3C-carborundum, pair made of a substitutional aluminum impurity at the silicon site and a substitutional aluminum impurity at the silicon site, in its lowest form at each charge; DD-r²SCAN (remark: the pair may not be bound; not checked against measurements); relaxation volume (charge -2, Fermi level at the valence band top): 7.9 Å³; relaxation volume (charge -2, Fermi level at the conduction band bottom): 8.5 Å³; slope of the formation energy with tensile biaxial strain in the (001) plane (charge -2, Fermi level at the valence band top, minimum over orientations): -161 meV/%; slope of the formation energy with tensile biaxial strain in the (001) plane (charge -2, Fermi level at the valence band top, maximum over orientations): -148 meV/%; slope of the formation energy with tensile strain under uniaxial stress along [110] (charge -2, Fermi level at the valence band top, minimum over orientations): -85 meV/%; slope of the formation energy with tensile strain under uniaxial stress along [110] (charge -2, Fermi level at the valence band top, maximum over orientations): -74 meV/%
monoclinic hafnium dioxide, pair made of a substitutional lutetium impurity at the hafnium site and a substitutional niobium impurity at the hafnium site, in its lowest form at each charge; HSEsol (remark: not checked against measurements); relaxation volume (charge -1, Fermi level at the valence band top): 4.9 Å³; relaxation volume (charge -1, Fermi level at the conduction band bottom): 3.0 Å³
w-aluminium nitride, pair made of a substitutional germanium impurity at the aluminum site and a substitutional titanium impurity at the aluminum site, in its lowest form at each charge; r²SCAN (remark: not checked against measurements); relaxation volume (charge +1, Fermi level at the valence band top): 5.4 Å³; relaxation volume (charge +1, Fermi level at the conduction band bottom): 12.2 Å³; slope of the formation energy with tensile biaxial strain in the (001) plane (charge +1, Fermi level at the valence band top): -41 meV/%; slope of the formation energy with tensile strain under uniaxial stress along [100] (charge +1, Fermi level at the valence band top, minimum over orientations): -26 meV/%; slope of the formation energy with tensile strain under uniaxial stress along [100] (charge +1, Fermi level at the valence band top, maximum over orientations): -9 meV/%